ordered CdSe0.4Te0.6 (space group Cm, No. 8), (0 1 0) surface plane, 4.6 Å film | GGA-PBE | computed smallest direct gap 1.900 eV